Computed values

Q: What does HSE06 hybrid DFT give for a native As interstitial (As_i) in GaAs (net spin moment: 0 μB for charge +1, 1 μB for charge 0, metastable defect configuration for charge 0) (remark: from an extrapolated curve; such values missed their lab check)?
A: The Franck–Condon energy E_FC in final charge state 0, from the ground-state geometry of initial charge state +1 is 0.59 eV.

Q: What does DD-r2SCAN give for a defect pair of C in an interstitial position and a substitutional Al atom (C_i–Al_Si) in Si (net spin moment: 0 μB for charge +1, 1 μB for charge 0, metastable defect configuration for charge 0) (remark: it has rearranged away from the named sites; the same atoms are lower as another defect; such values missed their lab check)?
A: The Franck–Condon energy E_FC in final charge state +1, from the ground-state geometry of initial charge state 0 is 0.05 eV, the Huang–Rhys factor in charge state +1, starting from the geometry of charge state 0 is 1.8, the accepting-mode phonon energy ħΩ for charge state +1, along the +1/0 configuration coordinate is 25 meV, the Franck–Condon energy E_FC in final charge state 0, from the ground-state geometry of initial charge state +1 is 0.05 eV, the Huang–Rhys factor in charge state 0, starting from the geometry of charge state +1 is 1.9 and the accepting-mode phonon energy ħΩ for charge state 0, along the +1/0 configuration coordinate is 27 meV.